Calculated properties

Crystal; Symmetry; Case; Method; Result
rhombohedral LaLiSTe; #166; biaxially strained by +1.5% in the (10-10) plane; DFT (PBEsol); V/N 27 Å³ per atom
tetragonal BiSeO; #139; -; SG4; theoretical VBM–CBM gap 0.3 eV